Computed values

| crystal | space group | functional | result |
|---|---|---|---|
| SrSnSiS4 | P21/m | DFT-r2SCAN | volume 24.5 Å³ per atom |
| NaTl₂CrF₆ | Fm-3m, #225 | r²SCAN+U | site moments (Cr) 2.41 μB |